O6RuSb2 [P42/mnm, No. 136], double counting: fixed, bands: r2scan, kelvin: 600 by r²SCAN+DMFT at 600 K with a fixed double counting, paramagnetic, with an assumed rate for phonons (remark: with mostly assumed scattering) → paramagnetic-state electrical resistivity at 600 K from dynamical mean-field theory 295 uOhm cm, thermopower S (DMFT, PM phase, 600 K) -105 μV/K
ZrWO4 [I41/amd] by Boltzmann equation in r²SCAN+U → off-diagonal share of the phonon thermal conductivity at 300 K in an r2SCAN+U BTE calculation 8.00 %, mean fractional linewidth ⟨Γ/ω⟩ at T = 300 K from the r2SCAN+U phonon Boltzmann equation 2.40 %
chalcopyrite lithium gallium diselenide by strained cells' levels (r²SCAN, without spin-orbit coupling) → deformation potential constant for holes 1.0 eV
Mg2S3Zn [Cc, No. 9] by DD-r²SCANH with spin-orbit coupling → calculated band-gap energy 5.07 eV